DFT results

crystal	case	theory	mean bond length from Ga to the ligand's thiol S [Å]	average Ga–Ow bond distance [Å]	number of hydrogen bonds accepted from the solute by outer-shell water molecules	number of H-bonds accepted by the solute from the outer waters
[Ga(CH₃S)(H₂O)₅]²⁺ dissolved in water	octahedral, singlet, ligand bound by 1 thiol S; ligand, in any protonation state: methanethiolate	B3LYP-D4/C-PCM with 12 explicit outer waters	2.315	2.047	9	2